Calculations on GeSb2Te4 [R3m] (+1.5% shear, axes [1-100] and [0001]) with r2SCAN+rVV10 yield a lowest ω_opt(Γ) (< 0 if imaginary) of 35.08 cm⁻¹.